Computed values

amorphous In-Ga oxide (In:Ga = 1:5), O atom (neighbours Ga at 1.89 Å (which has 5 O), Ga at 1.93 Å (5 O), In at 2.05 Å (5 O)), defect-free, quenched sample 3, rearranged to a lower form, 1 eV broadening, energy scale calibrated to ZnO's measured peak
functional: LAK with a full core hole on r2SCAN geometries
remark: such values missed their lab check; a learned potential made the glass
onset of the O K-edge absorption (where the cross-section reaches 0.25 Mb): 532.24 eV
centroid of the O K-edge absorption (over 528 to 548 eV): 539.15 eV
peak energy of the O K-edge absorption (1st of 3 peaks): 534.2 eV
peak energy of the O K-edge absorption (2nd of 3 peaks): 539.2 eV
peak energy of the O K-edge absorption (3rd of 3 peaks): 542.4 eV

amorphous In-Ga-Zn oxide (In:Ga:Zn = 5:1:6), O atom (of a hydroxyl; neighbours Zn at 2.04 Å (which has 4 O), Zn at 2.22 Å (5 O), In at 2.52 Å (6 O); H at 0.970 Å; 0.97 Å from the defect) at interstitial H (charge +1; as a hydroxyl; nearest metals Zn at 2.4 Å, Ga at 2.6 Å, Zn at 2.6 Å, Zn at 2.7 Å and In at 2.8 Å), 1 eV broadening, energy scale calibrated to ZnO's measured peak
functional: LAK with a full core hole on r2SCAN geometries
remark: such values missed their lab check; a learned potential made the glass
onset of the O K-edge absorption (where the cross-section reaches 0.25 Mb): 533.19 eV
centroid of the O K-edge absorption (over 528 to 548 eV): 538.59 eV
peak energy of the O K-edge absorption (1st of 2 peaks): 535.6 eV
peak energy of the O K-edge absorption (2nd of 2 peaks): 541.3 eV